Crystal, Space group, Method, Other spins edge below the valence band top [eV], Other spins edge above the conduction band bottom [eV]
K2Co(C2O4)2·6H2O, P21/c, r²SCAN+U+rVV10, 0.10, 0.01
cesium rubidium plutonium fluoride CsRb2PuF6, P21/c, r²SCAN+U, 4.39, 0.12
CsEu(BH4)3, P21212, r2SCAN, 4.43, 0.42
manganese oxide Mn4O7, P-1, r²SCAN+U, 1.53, 1.48
Ba2YCrO6, Fm-3m, r²SCAN+U, 0.35, 0.92
MgMn5Cr(PO4)6, P1, r²SCAN+U, 0.06, 0.21
SrMg30CoO32, P4/mmm, r²SCAN+U, 0.33, 0.82
MnSiF6·6H2O, P-3, r²SCAN+U+rVV10, 2.22, 0.17
K2Sc2PaS6, C2/m, r²SCAN+rVV10, 2.23, 0.09
cesium calcium nickel fluoride Cs4CaNi3F12, R-3m, r²SCAN+U, 0.17, 1.05
Eu2H3Br, P-3m1, r2SCAN, 2.13, 0.43
LiPtH2F8, P-1, r²SCAN+rVV10, 0.16, 2.62
lanthanum nickel cobalt oxide La4NiCo3O12, P-1, r²SCAN+U, 0.42, 0.02
Ce2CdO2Se2, P42/nmc, r2SCAN, 2.08, 0.36
C16H14FeN6S4, P-1, r²SCAN+rVV10, 1.04, 0.08
chromium thorium selenide CrThSe3, Pnma, r2SCAN, 0.81, 0.55
sodium nickel tin oxide Na3Ni2SnO6, P-1, r²SCAN+U, 0.69, 1.89
Fe3Cr2V(PO4)6, P1, r²SCAN+U, 1.63, 0.01
BaMoOF4, Pbcm, r²SCAN+U, 2.71, 1.28
ZnNbF6, P-1, r2SCAN, 4.48, 0.48
silver bismuth fluoride Ag2BiF6, C2/m, r2SCAN, 0.30, 3.43
copper molybdenum oxide Cu3Mo4O12, R-3, r²SCAN+U, 0.51, 0.83
Na2EuP4O12, P4/nbm, r2SCAN, 5.64, 0.07
KNa2LiFe2Ti2Si8O24, Cc, r²SCAN+U, 1.29, 0.02
NH4GdP4O12, C2/c, r2SCAN, 0.00, 1.18
francium nickel bromide Fr2NiBr5, I4mm, r²SCAN+U+rVV10, 0.04, 1.56
PuBr2Cl6, C2/c, r²SCAN+rVV10, 0.00, 1.12
BiVSbO6, C2/c, r²SCAN+U, 0.75, 0.62
yttrium bismuth manganese oxide YBi2MnO6, P1, r²SCAN+U, 0.50, 0.88
GeV3O9, Cc, r²SCAN+U, 2.11, 0.28
rubidium sodium niobium chloride RbNaNbCl6, P-31c, r²SCAN+rVV10, 2.59, 0.44
rubidium silver iridium fluoride RbAgIrF6, C2, r2SCAN, 0.22, 2.57